| crystal | system | method | remark | result |
|---|---|---|---|---|
| a-SiO₂ with a low mass density | one H2O molecule, at the saddle point of the hop through one cell's limiting aperture, a ring window of 9 Si and 9 O atoms, centered 2.33 Å from the closest atom of the undeformed glass, nearest contact H–O 1.86 Å | r2SCAN+rVV10 | the glass is a bond-switching model | highest harmonic frequency of the guest (host atoms fixed) 3840 cm-1; 2nd largest harmonic wavenumber of the guest species with the host immobilized 3750 cm-1; harmonic vibrational frequency of the guest's 3rd highest mode with the glass atoms frozen 1590 cm-1; 4th highest harmonic normal-mode frequency of the gas species with the glass network fixed 480 cm-1; 5th highest harmonic normal-mode frequency of the gas species with the glass network fixed 460 cm-1; 6th highest harmonic normal-mode frequency of the gas species with the glass network fixed 280 cm-1 |
| organosilicate glass (SiCOH) with CH3/Si = 2/3 (Si₂₇C₁₈O₄₅H₅₄ model) | one H2O molecule, at one cell's bottleneck, in a ring of 7 Si and 7 O atoms, centred 2.22 Å from the nearest atom of the undisturbed glass, closest contact H to H 1.95 Å, at the transition state | r2SCAN+rVV10 | the glass is a bond-switching model; a lower path may be missing | 7th highest harmonic normal-mode frequency of the gas species with the glass network fixed 190 cm-1; 8th highest harmonic normal-mode frequency of the gas species with the glass network fixed 120 cm-1 |